First-principles data

With RPBE//rev-vdW-DF2, we obtain for the reaction SiH2I2* → SiHI2* + H* on Si/Ti-terminated C54-TiSi2(131) (axes a < b < c) (remark: not checked against measurements; an adsorbate has partly split) a surface reaction energy ΔE, each adsorbate in its own cell of -0.51 eV. With r2SCAN, we obtain for a Si dangling bond back-bonded to three O atoms near the Si(001)/SiO₂ interface, model 3 (3.6 Å into the amorphous SiO2 from interface 2, total charge 0, reaction: Si-H + NH3 → Si-NH2 + H2) (remark: one path at one site in one model; not checked against measurements) an energy of the transition state with respect to a lone neutral passivated site and a free NH₃ molecule of 1.39 eV. Calculations on the reaction SiH2Cl2* → SiH2Cl* + Cl* on Ru/Si-terminated CsCl-type RuSi(110) precovered with 16.5 Ru per nm² (0.97 nm² cell) with harmonic transition-state theory on optB88-vdW//rev-vdW-DF2 (remark: the same calculation in rev-vdW-DF2 missed its lab check on clean surfaces' barriers; the surface itself rearranges; the program warned about an electronic state; a lower path, on which other bonds change too, may exist; the path may rise further; only an estimate, as no saddle converged) yield a common logarithm of the reaction probability per molecule striking the surface from the gas at 300 °C of -0.9. With r2SCAN, we obtain for Au solute atom at an Hf lattice site near the I2 SF on (0001) of Hf (P6₃/mmc) (remark: not checked against measurements) a segregation energy at the site closest to the fault plane (negative = bound) of -0.322 eV. Calculations on a 2-atom Re cluster on Pt(111) (unreacted with the surface) with r2SCAN+rVV10 (remark: this method missed its lab check; the program warned about an electronic state) yield an energy of the heaped or upright form relative to the flat-lying form of 2.35 eV. Calculations on a foreign Co atom on the (111) crystal face of Rh (Fm3̄m) (Co_ad bound to the close-packed B-step with a triangular microfacet, one adatom per 8.0 Å step length, non-reconstructed (332) vicinal slab, 12.3 Å terraces) with RPBE on rescaled PBEsol geometries yield a μ(Co) of 2.1 μB. Calculations on the etch step CCl4(g) → CCl3 (on 1 Ag) + Cl (on 3 Ag) (CCl4 breaking its C-Cl bond) on clean Ag(111) (1.15 nm² surface cell) with transition-state theory on RPBE//r2SCAN+rVV10 (remark: not checked against measurements) yield a log10 of the rate of passing over the activation barrier in s⁻¹ per available site, gas reactant at 1 Torr, 25 °C of -10.6, a log10 of the rate of passing over the activation barrier in s⁻¹ per available site, gas reactant at 1 Torr, 250 °C of -4.9 and a log10 of the rate of passing over the activation barrier in s⁻¹ per available site, gas reactant at 1 Torr, 600 °C of -1.7. With HSE06, we obtain for Os on Sn's site in rutile SnO2 (P42/mnm) (net spin 3 μB at charge +1 and 2 μB at charge 0) a charge-state transition level (+1/0) referenced to the VBM of 2.15 eV and a donor ionization energy (+1/0) of 0.71 eV. With LAK on r2SCAN geometries, we obtain for an O atom (bonded to 2 Ga and 1 Zn; 2.77 Å from the defect) at interstitial H (charge -1; as a hydroxyl; nearest metals Ga at 2.4 Å, Zn at 2.7 Å, Ga at 2.8 Å, Ga at 3.0 Å and Ga at 3.0 Å) in gallium zinc oxide (amorphous, 2 Ga per 1 Zn) (remark: such values missed their lab check; a learned potential made the glass; metals trap two of the electrons) a ¹⁷O C_Q of 3.17 MHz. With ωB97M-V//ωB97X-D3(BJ), we obtain for the protonolysis channel of the gas-phase RuF₅ + (CH₃)₃CNH₂ reaction leading to Ru((CH₃)₃CNH)F₄ + HF (remark: this method missed its lab check on activation energies) a Δ‡H at 298 K (quartet path, vs. separated reactants) of -98.8 kJ mol⁻¹. With RPBE//rev-vdW-DF2, we obtain for the reaction SiHCl3* → SiHCl2* + Cl* on Si-terminated tetragonal MoSi2(112) precovered with 16.9 Si per nm² (1.24 nm² cell) (remark: the surface itself rearranges; the layer rearranges into a lower form than its reference; the layer has a lower arrangement that the search missed; counts from the reactant's rearranged layer; the top may be too high, as its layer is in a higher form than the reactant's; the reactant is unbound in this method, so this means little) a transition-state energy relative to the adsorbed reactant of 0.68 eV. Calculations on the etch step (*O)2SiF2 + Cl(g) → (*O)SiClF2 + *O• (Cl• breaking the Si-O back bond, from the Si side) on amorphous SiO₂ surface with an F coverage of 4.1 nm⁻² (initial Si site coordination: 2 F at 1.56/1.58 Å + 2 O at 1.60/1.61 Å, A_cell = 1.45 nm²) with transition-state theory on HSE06-D3(BJ)//r2SCAN+rVV10 (remark: this method missed its lab check on barriers; a lower path may exist; one patch of a glass that a learned potential made; one site of one small amorphous model; semilocal DFT tends to lower or remove radicals' barriers; the surface is metastable, as it has a lower form) yield a log10 k (k in s⁻¹) at 25 °C, starting from the adsorbed state of -18.0 and a log10 k (k in s⁻¹) at 250 °C, starting from the adsorbed state of -5.0.